InGaZnO4 (amorphous), O atom (neighbours Ga at 1.85 Å (which has 4 O), Ga at 1.94 Å (4 O), Zn at 1.96 Å (4 O)), sample 5, generated by quenching, no defect introduced, smeared by 1 eV, energy axis anchored to the peak position measured for ZnO by r²SCAN with a full core hole (remark: such values missed their lab check; a learned potential made the glass) => O K-edge onset energy (σ = 0.25 Mb) 532.24 eV, intensity-weighted mean energy of the O K-edge absorption (528–548 eV) 538.80 eV, oxygen K-edge absorption peak energy (1st of 3 peaks) 535.2 eV, O K-edge photoabsorption peak location (no. 2 of 3) 538.1 eV, O K-edge XAS peak energy E_peak (3rd of 3) 545.8 eV